{"compound": "hydroxylated α-Al2O3(0001), with 15.3 bridging OH per nm²", "system": "C atom (bonded to 3 H and N; one of 8 alike) of intact adsorbed Zr(NMe2)4, coverage 0.73 per nm²", "method": "r²SCAN on r²SCAN+rVV10 geometries", "Bader charge on C in the ground state [e]": 0.34, "final-state partial charge on C from Bader analysis, including the charge of the core hole [e]": -0.77, "Bader electrons gained by the adsorbate upon core-hole creation (overestimates the charge transfer)": 0.09, "range of initial-state C 1s core-level shifts among like atoms (max − min) [eV]": 0.56}
{"compound": "bare CoSi2(111), ending in a Si-Co-Si trilayer", "system": "C atom (in C4H10Ga; bonded to 2 H, C and Ga; one of 2 alike) of reacted GaEt3 (split into C4H10Ga (on Co and Si) and C2H5 (on Si)), coverage 0.91 per nm²", "method": "r²SCAN on r²SCAN+rVV10 geometries", "remark": "other products may be lower", "Bader charge on C in the ground state [e]": -0.32, "final-state partial charge on C from Bader analysis, including the charge of the core hole [e]": -1.15, "Bader electrons gained by the adsorbate upon core-hole creation (overestimates the charge transfer)": 0.54}
{"compound": "Cl/Si(100)-(2×1) (1 ML, one Cl per dimer atom)", "system": "C atom (in C7H6O; bonded to H and 2 C; one of 5 alike) of reacted benzaldehyde (inserted into a surface Si-Si bond), coverage 0.85 per nm²", "method": "r²SCAN on r²SCAN+rVV10 geometries", "remark": "other products may be lower", "Bader charge on C in the ground state [e]": 0.03, "final-state partial charge on C from Bader analysis, including the charge of the core hole [e]": -1.24, "Bader electrons gained by the adsorbate upon core-hole creation (overestimates the charge transfer)": 0.15, "range of initial-state C 1s core-level shifts among like atoms (max − min) [eV]": 0.08}
{"compound": "bare TiN(100)", "system": "C atom (bonded to 2 H, C and Al, and to Ti of the surface) of intact adsorbed AlEt3, coverage 0.86 per nm²", "method": "r²SCAN on r²SCAN+rVV10 geometries", "remark": "the hole is probably overscreened in this small cell", "final-state partial charge on C from Bader analysis, including the charge of the core hole [e]": -1.31, "Bader electrons gained by the adsorbate upon core-hole creation (overestimates the charge transfer)": 0.36}
{"compound": "bare Ru(0001)", "system": "C atom (in C5O5W; bonded to O and W, and to Ru of the surface) of reacted W(CO)6 (split into C5O5W (on Ru) and CO (on Ru)), coverage 0.99 per nm²", "method": "r²SCAN on r²SCAN+rVV10 geometries", "remark": "other products may be lower", "Bader charge on C in the ground state [e]": 0.54, "final-state partial charge on C from Bader analysis, including the charge of the core hole [e]": -0.14, "Bader electrons gained by the adsorbate upon core-hole creation (overestimates the charge transfer)": 1.04}
{"compound": "α-cristobalite SiO2(101) surface with 4.9 single silanol groups per nm²", "system": "C atom (in C4H10Al; bonded to 2 H, C and Al; C-C 1.54 Å, C-Al 1.97 Å) of the adsorbed product of the step O-H* + AlEt3 → O-AlEt2* + C2H6, coverage 0.61 per nm²", "method": "r²SCAN on r²SCAN+rVV10 geometries", "remark": "the product may have lower forms", "Bader charge on C in the ground state [e]": -0.65, "final-state partial charge on C from Bader analysis, including the charge of the core hole [e]": -1.30, "Bader electrons gained by the adsorbate upon core-hole creation (overestimates the charge transfer)": 0.09}
{"compound": "adsorbate-free Mo(110)", "system": "C atom (bonded to O and Co, and to 3 Mo of the surface; one of 2 alike) of intact adsorbed CoCp(CO)2, coverage 0.89 per nm²", "method": "r²SCAN on r²SCAN+rVV10 geometries", "Bader charge on C in the ground state [e]": -0.10, "final-state partial charge on C from Bader analysis, including the charge of the core hole [e]": -0.66, "Bader electrons gained by the adsorbate upon core-hole creation (overestimates the charge transfer)": 1.08}
{"compound": "Si0.5Ge0.5(100)-(2×1), with one H on each dimer atom", "system": "C atom (in C2H5Zn; bonded to 2 H, C and Zn) of reacted ZnEt2 (split into C2H5Zn (on Ge) and C2H5 (on Si)), coverage 0.82 per nm²", "method": "r²SCAN on r²SCAN+rVV10 geometries", "remark": "one random arrangement of the alloy; other products may be lower; a charge-transfer final state, so the main line may lie higher", "final-state partial charge on C from Bader analysis, including the charge of the core hole [e]": -1.15, "Bader electrons gained by the adsorbate upon core-hole creation (overestimates the charge transfer)": 0.42}
{"compound": "adsorbate-free Rh(111)", "system": "C atom (bonded to 2 H, O and C; one of 4 alike) of intact adsorbed Si(OEt)4, coverage 1.01 per nm²", "method": "r²SCAN on r²SCAN+rVV10 geometries", "remark": "the hole is probably overscreened in this small cell", "final-state partial charge on C from Bader analysis, including the charge of the core hole [e]": -0.62, "Bader electrons gained by the adsorbate upon core-hole creation (overestimates the charge transfer)": 0.47}
{"compound": "Si3N4(0001) (β phase, NH2: 6.0 nm⁻², NH: 6.0 nm⁻²)", "system": "C atom (in C12H30HfN3; bonded to 3 H and C; one of 6 alike) of the adsorbed product of the step N-H* + Hf(NEt2)4 → N-Hf(NEt2)3* + HNEt2, coverage 0.67 per nm²", "method": "r²SCAN on r²SCAN+rVV10 geometries", "remark": "the product may have lower forms", "Bader charge on C in the ground state [e]": -0.02, "final-state partial charge on C from Bader analysis, including the charge of the core hole [e]": -1.10, "Bader electrons gained by the adsorbate upon core-hole creation (overestimates the charge transfer)": 0.12, "range of initial-state C 1s core-level shifts among like atoms (max − min) [eV]": 0.31}
{"compound": "4H-CSi", "space_group": "P63mc, #186", "system": "point defect Y_Si, 4H polytype, charge -1, on the Si site with 4 C at 1.88 to 1.89 Å, atom: C with 3 Si at 1.81 to 1.82 Å and 1 Y at 2.22 Å, 2.2 Å from the defect", "method": "DFT (r2SCAN)", "ground-state Bader charge of C [e]": -2.67, "shift in the QTAIM atomic charge of C from its value in the defect-free crystal [e]": 0.06}
{"compound": "bare C54-TiSi2(001)", "system": "C atom (bonded to H and 3 F) of intact adsorbed CHF3, coverage 0.64 per nm²", "method": "r²SCAN on r²SCAN+rVV10 geometries", "remark": "the thin slab distorts; the surface is metastable, as it has a lower form", "Bader charge on C in the ground state [e]": 1.79, "final-state partial charge on C from Bader analysis, including the charge of the core hole [e]": 0.76, "Bader electrons gained by the adsorbate upon core-hole creation (overestimates the charge transfer)": 0.65}